| crystal | space group | case | functional | remark | result | experiment |
|---|---|---|---|---|---|---|
| trigonal ordered Si0.5Sn0.5 | P-3m1 | - | LDA | doubtful: it includes the strain energy of another functional's geometry | formation energy 0.13 eV/atom | - |
| rhombohedral ordered InGaS1.5Se1.5 | R3 | - | LDA | doubtful: it includes the strain energy of another functional's geometry | formation energy -0.52 eV/atom | - |
| tetragonal CeRh2Ge2 | I4/mmm | - | LDA | doubtful | spin polarisation near the Fermi level 49.69 %; largest spin moment on one atom 0.489 μB | ordered moment 2.15 μB (for Ce) |
| cubic Nb2VMo | F-43m | neutral Mo-on-Nb antisite defect (next to 4 Mo and 4 Nb), 32-atom cell, from the pure elements | mBEEF | doubtful: it includes the strain energy of another functional's geometry | formation energy -0.23 eV | - |
| Ti4Co | I4/m | - | MACE-MPA-0 (machine-learned potential) | - | shear modulus (Hill average) 28.55 GPa; Young's modulus (Hill average) 79.43 GPa; elastic constant C11 172.4 GPa; elastic constant C12 92.68 GPa; elastic constant C13 90.19 GPa; elastic constant C33 207.4 GPa | - |
| monoclinic ordered Ba0.5Sr0.5RuIrO6 | C2 | - | MACE-MPA-0 (machine-learned potential) | - | volume 15.2 Å³/atom | - |
| tetragonal Ga2S2Te | I41md | P incorporated on the Ga sublattice, 1 in 12 | r2SCAN+rVV10 | doubtful: it includes the strain energy of another functional's geometry | substitution energy 2.77 eV | - |
| WMoPt4 | - | (110) film, about 8 Å thick, with Fe for the outermost Mo | r2SCAN | - | calculated band gap 0.00 eV | - |
| monoclinic potassium cyanamide (K2CN2) | C2/m | (100) facet, 10.9 Å film | HSE06 | - | mean distance to the nearest neighbour 1.847 Å; distance between the film's outermost nuclei 10.21 Å; shortest distance between two atoms 1.228 Å | - |
| Ti2GaN MAX phase | - | - | r2SCAN | - | formation energy -1.33 eV/atom | - |
| rhombohedral TiVMo2O6 | R3 | Sc incorporated on the Ti sublattice, 1 in 4 | r2SCAN | doubtful | net spin moment of the cell 5.02 μB; largest spin moment on one atom 1.726 μB | - |
| NiPdSn8 | C222 | - | r2SCAN | - | density 7.881 g/cm³; mean distance to the nearest neighbour 2.721 Å; lattice constant a 6.374 Å; lattice constant b 11.57 Å; lattice constant c 6.370 Å; mean distance from Pd to its 8 nearest neighbours 2.809 Å | - |
| tetragonal dihafnium silicide (Hf2Si) | I4/mcm | Cd incorporated on the Si sublattice, 25% Cd | LAK | - | density of states within about 0.4 eV of the Fermi level 0.595 states/eV per atom | - |
| monoclinic InAl3Ga2Se5S | Cm | - | r2SCAN-L | - | hole mass (harmonic mean over directions) 0.446 m_e | - |
| orthorhombic Pd2Au3In | Fddd | - | MACE-MPA-0 (machine-learned potential) | - | shear modulus (Hill average) 28.56 GPa; Young's modulus (Hill average) 79.67 GPa; Poisson's ratio (Hill average) 0.395 | - |
| monoclinic ordered Cs0.5Rb0.5Ag3Te0.5S1.5 | Cm | - | MACE-MPA-0 (machine-learned potential) | - | formation energy -0.43 eV/atom | - |
| monoclinic calcium metatantalate (CaTa2O6) | C2/m | (010) facet, 3.8 Å film | PBEsol | - | electron affinity 3.86 eV | - |
| Ga2BP2Sb | F222 | - | r2SCAN | - | density of states within about 0.4 eV of the Fermi level 0.129 states/eV per atom | - |
| Pt2Ag3 | - | (110) surface slab, about 9 Å thick ({210} on the underlying cubic axes), with Cu for the outermost Ag | HSE06 | - | calculated band gap 0.00 eV | - |
| tetragonal ScPd5As | P4/mmm | Al incorporated on the As sublattice, 1 in 4 | r2SCAN-L | - | density of states within about 0.4 eV of the Fermi level 0.214 states/eV per atom | - |
| rhombohedral KScTl2I6 | R3 | Br incorporated on the I sublattice (site 1 of 2), 1 in 18 | PBEsol | - | substitution energy -0.49 eV | - |
| Sc6TeO12 | R-3 | (11-20) surface, 9.2 Å film | N12-SX | - | calculated smallest direct gap 4.659 eV | - |
| Ti3ZnCN | P-3m1 | neutral B interstitial, 48-atom cell, from the pure elements | PBEsol | - | formation energy -0.59 eV | - |
| super-Cmcm indium antimonide | - | Fe incorporated on the In sublattice (site 2 of 2), 1 in 12 | PBEsol | - | density of states within about 0.4 eV of the Fermi level 0.494 states/eV per atom; spin polarisation near the Fermi level -17.89 %; net spin moment of the cell 2.715 μB; largest spin moment on one atom 2.658 μB | - |
| tetragonal Zr2TiNbN4 | P4mm | - | MACE-MPA-0 (machine-learned potential) | - | volume 11.4 Å³/atom | - |
| CsKCuBrCl6 | I-4m2 | - | r2SCAN | - | electron effective mass 0.35 m_e | - |
| α′-gallium(III) sulfide | Cc | Mn incorporated on the Ga sublattice (site 1 of 2), 1 in 24 | r2SCAN | - | lattice constant a 11.29 Å; lattice constant b 6.451 Å; lattice constant c 7.056 Å; mean distance from the doped site to its 4 nearest neighbours 2.350 Å; change in volume per atom 0.161 % | - |
| orthorhombic BiAlO3 | Pcca | (001) facet, 9.8 Å film | HISS+SOC | - | ionization potential 6.44 eV | - |
| A15 Nb3Sn | Pm-3n | - | r2SCAN+SOC | - | density of states within about 0.4 eV of the Fermi level 1.108 states/eV per atom | - |
| SrTl3 | - | (111) surface slab, about 8 Å thick | HSE06 | - | calculated band gap 0.00 eV | - |
| tetragonal Pd5AgP | P4/mmm | Pt incorporated on the Ag sublattice, 1 in 4 | PBEsol+DMFT | - | largest lasting moment of a d shell in the paramagnet 0.032 μB; largest instantaneous moment of a d shell 0.733 μB | - |
| monoclinic ordered Sn0.3Ge0.3Si0.4 | Cm | neutral Ge monovacancy (next to 1 Ge and 3 Si), 30-atom cell | r2SCAN | doubtful: a label or description may not fit the structure that was computed | mean outward shift of the defect site's first shell of neighbours -0.633 Å | - |